Task: estimate the HISS result for interstitial H in amorphous In-Hf-Zn oxide (In:Hf:Zn = 3:1:2) (mean over sites) (remark: a learned potential made the glass; not checked against measurements; leaves out levels buried in the valence band, so may be too shallow; some of its traps are shallow in r2SCAN, and may ionise in a larger cell).
Answer: filled Kohn-Sham defect level relative to the conduction band minimum (charge -1, as a hydroxyl beside two trapped electrons) -1.58 eV

Q: What does HISS give for oxygen vacancy in amorphous mixed In–Nb oxide, metal ratio In:Nb = 5:1 (averaged over sites) (remark: a learned potential made the glass; leaves out levels buried in the valence band, so may be too shallow; some of its traps are shallow in r2SCAN, and may ionise in a larger cell)?
A: The filled Kohn-Sham defect level relative to the conduction band minimum (charge 0) is -1.69 eV.

Q: What does HISS give for oxygen vacancy in amorphous mixed Sn–Zn oxide, metal ratio Sn:Zn = 2:1 (averaged over sites) (remark: a learned potential made the glass; leaves out levels buried in the valence band, so may be too shallow; some of its traps are shallow in r2SCAN, and may ionise in a larger cell)?
A: The filled Kohn-Sham defect level relative to the conduction band minimum (charge 0) is -1.46 eV.

Q: What does r2SCAN give for an O vacancy with one H inside, in amorphous InSnO (cation ratio In:Sn = 1:1) (averaged over sites) (remark: a learned potential made the glass; not checked against measurements; leaves out levels buried in the valence band, so may be too shallow; some of its traps are shallow in r2SCAN, and may ionise in a larger cell)?
A: The filled Kohn-Sham defect level relative to the conduction band minimum (charge -1) is -0.01 eV.

Task: estimate the HSE06 result for an O vacancy in amorphous In-Hf oxide (In:Hf = 5:1) (mean over sites) (remark: a learned potential made the glass; probably too shallow; leaves out levels buried in the valence band, so may be too shallow; some of its traps are shallow in r2SCAN, and may ionise in a larger cell).
Answer: filled Kohn-Sham defect level relative to the conduction band minimum (charge 0) -1.10 eV